Simulation summary

Formula & Space group & System & Method & Remark & Substitution energy [eV] \\
\hline
Mg2AsI & P3m1 & Li substituting for Mg (3-fold site), under -0.75% of biaxial strain in the (0001) plane (on the ordered crystal's own axes), 1 in 18 & vdW-DF-cx & doubtful: it includes the strain energy of another functional's geometry & 0.9 \\
β-trisilicon tetranitride & - & Al(Si) defect, 1-in-12 replacement & DFT (PBEsol) & doubtful: it includes the strain energy of another functional's geometry & 1.4 \\
SiO2 & C2/c & Ge substituting for Si, 1 in 12 & DFT (PBEsol) & - & 3.7 \\
Ru3Ga & P6_3/mmc, No. 194 & Sn(Ga) defect, 1-in-6 replacement & DFT (PBE) & - & 0.8 \\
Co2NiSi6 & P-3m1, No. 164 & Zn(Ni) defect, 1-in-4 replacement & MACE-MPA-0 (machine-learned potential) & - & 3.1 \\
delafossite CuAlO2 & R-3m & Li substituting for Cu, 1 in 7 & DFT (PBEsol) & - & -1.9 \\
GeSi2N4 & Cc, No. 9 & Al(Ge) defect, 1-in-4 replacement & DFT (PBE) & - & -1.4 \\
Zr3TiPt4Si4 & Pm, No. 6 & Ni(Pt) defect (site 4 of 4), 1-in-8 replacement & r2SCAN meta-GGA & - & 0.8 \\
Ge2SiN4 & I-42d, No. 122 & In(Ge) defect, 1-in-8 replacement & SevenNet-l3i5 (machine-learned potential) & - & 1.8 \\
wurtzite aluminium nitride & P6_3mc, No. 186 & Mg(Al) defect, 1-in-18 replacement & DFT (PBEsol) & - & 3.4 \\
AuAgTe4 & P2/c & Sb substituting for Ag, 1 in 4 & r2SCAN+rVV10 & doubtful: this method may have relaxed the cell to another structure than the given one & 0.7 \\
ordered BiTe0.5Se0.5 & P3m1, No. 156 & S(Se) defect (site 1 of 3), 1-in-9 replacement & PBE+D3(BJ) & doubtful & 0.0 \\